Within SCAN, BiCo4In (space group P-6m2, no. 187) is found to have a net magnetization of 0.85 μB per atom.
CrCuS2 (space group R-3m, no. 166) (-3% uniaxial strain along [0001], other dimensions held) was studied in PBEsol, where its net magnetization equals 0.00 μB per atom.
C14 Laves phase Fe2Nb (-4.5% biaxial strain in the (0001) plane, other dimensions held) was studied in TPSS (remark: doubtful), where its net magnetization equals 0.15 μB per atom.
Within TPSS, Cr2HfTiN4 (space group P2/m) (+3.6% shear strain between [100] and [010]) (remark: doubtful) is found to have a net magnetization of 0.51 μB per atom.
L11 CoPt (space group R-3m) (-4.5% uniaxial strain along [0001]) was studied in PBE, where its net magnetization equals 1.06 μB per atom. As measured, unstrained CoPt (CuAu type, P4/mmm) has a saturation moment per atom of 1 μB (0 K, ordered state).
F3KMn (space group Imma, no. 74) was studied in PBE+U, where its net magnetization equals 0.00 μB per atom.
MnO2Pd (space group P4/mmm, no. 123) was studied in WC, where its net magnetization equals 0.00 μB per atom.
FeLa2MnO6 (space group Fm-3m, no. 225) was studied in LDA, where its net magnetization equals 0.70 μB per atom.
Cu3Au-type Ni3Pt was studied in r2SCAN, where its net magnetization equals 0.68 μB per atom. When it is measured, the saturation moment per atom is 0.38 μB (Cu3Au type (L1_2), ordered, annealed, ordered; extrapolated to 0 K).
CaCu5-type LaNi5 was studied in PBEsol, where its net magnetization equals 0.23 μB per atom.
B2Gd3Pt7 (space group R-3m, no. 166) was studied in PBE+U, where its net magnetization equals 1.80 μB per atom.
Within PBE, Hf2O8TiV (space group Cm, no. 8) (+2% biaxial strain in the (100) plane) is found to have a net magnetization of 0.08 μB per atom.
Within LDA, Cl6Re (space group R-3, no. 148) is found to have a net magnetization of 0.00 μB per atom.
Within r2SCAN, CoPt2Rh (space group C2/m, no. 12) (+2% uniaxial strain along [001]) is found to have a net magnetization of 0.94 μB per atom.
Co4TiW (space group F-43m, no. 216) was studied in PBE, where its net magnetization equals 0.27 μB per atom.
Mo2ReS8W (space group P3m1, no. 156) was studied in PBE+D3(BJ), where its net magnetization equals 0.02 μB per atom.
Within LDA, Sr2ZrRuO6 (space group P4/mmm) (remark: not the ground state) is found to have a net magnetization of 0.00 μB per atom.
Within rVV10+U, MoO4W (space group P-42_1m, no. 113) (on the lattice of WHfO4) is found to have a net magnetization of 0.33 μB per atom.
Within PBEsol, Li2MnF4 (space group Cmmm) (+1% biaxial strain in the (001) plane) is found to have a net magnetization of 0.71 μB per atom.
Within PBEsol, Li3Mn3O8Sb (space group C2/m, no. 12) (+1.2% biaxial strain in the (001) plane) is found to have a net magnetization of 0.20 μB per atom.
Within MS2, B2FeNi (space group I-4m2, no. 119) is found to have a net magnetization of 0.29 μB per atom.
Within PBEsol, O6RuSr2Ti (space group P4/mmm, no. 123) (+1.6% biaxial strain in the (001) plane) (remark: doubtful) is found to have a net magnetization of 0.06 μB per atom.
PbNi2O3 (space group Cmmm) was studied in LDA, where its net magnetization equals 0.00 μB per atom.
Within AM05, AgFeGeMn (space group F-43m, no. 216) is found to have a net magnetization of 1.27 μB per atom.